Calculated properties

With r2SCAN with HSE06 band edges, we obtain for a film of Hf5Ga3 on Ga2AsP(001) (remark: this method failed its lab check) an electron barrier of 0.99 eV and a hole barrier of 0.81 eV.